| compound | system | theory | length of lattice vector a [angstrom] | b lattice parameter [angstrom] | c [angstrom] | mean dopant-site bond length (CN = 2) [angstrom] | relative change in volume per atom [%] |
|---|---|---|---|---|---|---|---|
| triclinic CaGe2O5 | substitutional C impurity at the O site (site 4 of 5), 5% C | HSE06 | 5.387 | 5.628 | 6.952 | 1.914 | 1.125 |